First-principles data

Compound  Symmetry  System  Theory  Remark  Result
LaYO2H2  P-4m2  2 + 2 superlattice  SG4  -  ε∞ (isotropic average) 5.009; directionally averaged long-wavelength refractive index 2.238; optical anisotropy Δn (ne − no) 0.006
tetragonal tin diselenide  I-42d  -4.5% strain along the [110] axis, no transverse cell relaxation  GGA-PBEsol  doubtful: it relaxed to a cell whose proportions differ from the given one's by over 8%  softest optical mode frequency at q = 0 (negative if unstable) 24.63 cm-1
tetragonal Ge2 Ta1 W2 Zr1  P4mm  fixed ZrTaV2Ge2 cell  optB86b-vdW  -  mean density of states in a window of roughly ±0.2 eV centred on EF 0.515 states/eV per atom
orthorhombic C1 Ge3 Si2  Imm2  -  AM05  -  atomic volume 18.0 A^3/atom
tetragonal ordered ZnS0.5Se0.5  P-4m2  -  r²SCAN  -  atomic volume 21.1 A^3/atom
tetragonal Ni1 Ru2  I4/mmm  -  GGA-PBEsol  -  atomic volume 12.5 A^3/atom
WTi5N3  P3m1  on the lattice of WMo5N3  r²SCAN+SOC  -  mean density of states in a window of roughly ±0.2 eV centred on EF 0.885 states/eV per atom
orthorhombic I3 Rb2 Tl1  Immm  -  PET-OMat-S (machine-learned potential)  -  atomic volume 50.0 A^3/atom